Computed values

crystal & system & method & remark & Sr magnetic moment (Hirshfeld) [μ_B] & total magnetisation [μ_B] \\
\hline
Sr/1T-TiS2 monolayer with one upper-face S monovacancy (one Sr atom, no substrate) & adatom arriving from the upper side, at its relaxed position & r2SCAN+rVV10 & the spin state depends on the k-mesh & 0.04 & 3.76 \\